Computed values

CH₂NH* → CH₂N* + H* on Co/Si-terminated CoSi(100)
functional: RPBE//rev-vdW-DF2
remark: not checked against measurements
ΔE of reaction with adsorbates at infinite separation: 0.63 eV

amorphous In-Ga oxide (In:Ga = 1:5), Ga atom (bonded to 5 O at 1.82 to 2.13 Å), defect-free, quenched sample 1
functional: HSE06 on r2SCAN geometries
remark: such values missed their lab check; a learned potential made the glass
gallium-71 quadrupolar coupling C_Q: 13.9 MHz